Computed values

Rh(CH2CHCH2)* dissociation to Rh(CH2CHCH)* + H* on the RhAl(110) surface exposing both Al and Rh by rev-vdW-DF2 (remark: this method puts whole depositions too far uphill) -> energy of reaction with all species adsorbed separately 0.13 eV
gas-phase dissociation CH2=CMeCOOMe → CH3OCO + CH3CCH2, parent molecule: methyl methacrylate by B2GP-PLYP-D3(BJ)//ωB97X-D3(BJ) (remark: not checked against measurements) -> bond dissociation energy (BDE) at 0 K 4.29 eV
Si(111), with one H on each top Si atom, Hf atom (in Cl3Hf; bonded to 3 Cl, and to Si of the surface) of the adsorbed product of the step Si-H* + HfCl4 → Si-HfCl3* + HCl, coverage 0.87 per nm² by r²SCAN ΔSCF on r²SCAN+rVV10 geometries (remark: not checked against measurements; the product may have lower forms; less sure for a transition metal in a compound) -> Hf 4f7/2 initial-state shift vs. Hf bound to 4 Cl in HfCl4(g) -0.29 eV
the gas-phase reaction MnCp(CO)2(NH3) → MnCp(CO)2 + NH3 by PBE0-D3(BJ) -> Mn-N bond length to the leaving ligand in the reactant 2.073 angstrom, cumulative Wiberg-Mayer bond order of the leaving ligand to the remaining fragment 0.38, k_rel (relaxed force constant) of the bond undergoing dissociation 136 N/m, q_Bader(leaving ligand) in the reactant 0.13 e, De to unrelaxed fragments 151 kJ mol⁻¹
Ti-substituted Pca2₁ ZrO2, 6.25% of cation sites, (001) thin film under +2% epitaxial strain, equal biaxial, one Zr30Ti2O64 SQS supercell, single-domain, Cartesian 1 along the longest lattice vector of the polar cell, 3 along +P with fluorite as the zero of polarization by LDA (remark: not checked against measurements) -> stress-form piezoelectric constant (e33) -2.52 C m⁻², stress-form piezoelectric constant (e31) -3.04 C m⁻², stress-form piezoelectric constant (e32) -2.39 C m⁻², stress-form piezoelectric constant (e15) -0.58 C m⁻², stress-form piezoelectric constant (e24) 0.61 C m⁻²
cyclo[CH(SiCl)CHCHCHCH] adsorbed on Si-terminated C49-TiSi2(021) (axes a < c < b) by RPBE//rev-vdW-DF2 (remark: the same calculation in rev-vdW-DF2 missed its lab check) -> formation energy with HCl(g), SiH4(g), CH4(g) and H2(g) as reference species 5.80 eV
clean (-111)-oriented monoclinic HfO2 surface, Cl atom (bonded to Hf of the surface) of reacted Si2Cl6 (split into Cl4Si2 (on Hf and O) and 2 × Cl (on Hf)), surface coverage 0.76 nm⁻² by r²SCAN+rVV10 (remark: other products may be lower) -> chlorine–hafnium bond distance to the surface 2.46 angstrom, height above the topmost non-hydrogen atom of the adsorbate-free surface 1.0 angstrom
zinc-blende InSb in F-43m, Cr on In's site by HSE06 (remark: this method missed its lab check) -> highest thermodynamically stable charge state 0.00 e, lowest value of q among the stable charge states -1 e
amorphous SiO2, reaction Si-O + CH3OH → Si-OCH3 + H-O of one molecule with one Si-O bond, at one 1.61 Å bond picked as typical, with the attacked Si bonded to 4 O, and the leaving O to 2 Si at an angle of 158° to the bond by PBE0-D3(BJ) on r²SCAN+rVV10 geometries (remark: barely checked against measurements; a learned potential made the glass; probably about 0.2 eV too low, to judge by coupled cluster on molecules) -> energy of the transition state with respect to the separated reactants (free molecule and glass) 1.35 eV, ETS − E(lowest state of the molecule beside the bond) 1.61 eV
t-phase HfO2 (P42/nmc) with 3.12% Ba (cation-site basis) and 1.56% compensating O vacancies (O-site basis), +2% biaxial strain relative to the polar phase's (001) plane, lowest-energy orientation for this phase, one Hf31BaO63 SQS cell by r²SCAN+rVV10 (remark: not checked against measurements; the tetragonal cell is distorted, and is tetragonal only on average) -> average high-frequency dielectric constant ε∞ 4.66
amorphous InGaZnO4 (cooled at 3 K/ps), In atom (bonded to 6 O; 3.62 Å from the defect) at interstitial H (charge -1; as H on metal; nearest metals Zn at 1.7 Å, In at 1.8 Å, In at 2.8 Å, Ga at 3.3 Å and Zn at 3.5 Å) by r²SCAN (remark: such values missed their lab check, which had only other elements; a learned potential made the glass; usually not the lowest form at this charge) -> ¹¹⁵In quadrupolar coupling constant C_Q -175 MHz, EFG tensor asymmetry 0.43
a-Si3N4, one He atom, in the ring of 4 Si and 4 N forming one cell's limiting constriction, whose centre lies 1.85 Å from the nearest atom of the undistorted network, shortest contact 2.02 Å for He···N by transition-state theory on r²SCAN+rVV10 (remark: not checked against measurements; a learned potential made the glass; uncertain by an order of magnitude or more; a real film may be far more permeable) -> decadic logarithm of the gas permeability coefficient in mol·m⁻¹·s⁻¹·Pa⁻¹ for that cell at infinite dilution and 25 °C -57.0, decadic logarithm of the gas permeability coefficient in mol·m⁻¹·s⁻¹·Pa⁻¹ for that cell at infinite dilution and 200 °C -41.0, decadic logarithm of the gas permeability coefficient in mol·m⁻¹·s⁻¹·Pa⁻¹ for that cell at infinite dilution and 400 °C -32.9, decadic logarithm of the gas permeability coefficient in mol·m⁻¹·s⁻¹·Pa⁻¹ for that cell at infinite dilution and 900 °C -24.7
perovskite-type CaTiO3, commensurate (001) film on LaNiO3, space group P21/m, indexed on the pseudocubic cell with a ≤ b by LDA (remark: not checked against measurements) -> a-axis lattice constant 3.759 angstrom, unit-cell edge length b 3.759 angstrom, c-axis lattice constant 3.776 angstrom, cell volume divided by the number of formula units 53.34 Å³, average cation–anion–cation bond angle between linked octahedra 152.9 degrees, maximum deviation of the cell angles from 90° 1.2 degrees
gaseous MoSCl2⁺, doublet, cation of: dichlorosulfidomolybdenum by ωB97X-D3(BJ) -> charge on the Mo atom from Hirshfeld population analysis (HPA) 0.82 e, charge on the S atom from Hirshfeld population analysis (HPA) 0.12 e, Hirshfeld net atomic charge on each chlorine 0.03 e, net Hirshfeld spin population at the Mo site 1.02, net Hirshfeld spin population at the S site -0.10, Hirshfeld spin population ρ_spin of each Cl 0.04
B2H6 on fluorinated α-Al2O3(0001) with 15.3 bridging F/nm², non-dissociative adsorption, θ = 0.73 nm⁻² by r²SCAN+rVV10 -> q_ads (Bader, net) 0.01 e, shift in the local vacuum level above the surface upon adsorption 0.01 eV
bare Mo(110), reaction Hf(NMe2)4 → C8H23HfN4* + H* (by C-H scission; Hf(NMe2)4 = tetrakis(dimethylamido)hafnium) at a full inhibitor layer of ethanol (bound by EtOH → C2H5O* + ½ H2; 5.9 per nm²), 1.54 nm² cell by r²SCAN+rVV10 (remark: not checked against measurements; an unconfirmed saddle) -> energy of the transition state with respect to the separated reactants 0.91 eV, activation energy Ea referenced to the adsorbed state 1.55 eV, inhibitor-induced shift in transition-state energy (inhibited minus uninhibited surface, each at its best site) 4.16 eV